Simulation summary

Calculations on Li<sub>3</sub>Ti<sub>4</sub>PdPt<sub>3</sub>In<sub>3</sub>Sn (Cm, monoclinic) with r2SCAN+rVV10 yield a shear modulus of elasticity of 64 GPa and an E of 167 GPa. With DFT (r2SCAN), we obtain for Al2Ta6O11 (P-3m1) a shear modulus of elasticity of 108 GPa and an E of 279 GPa.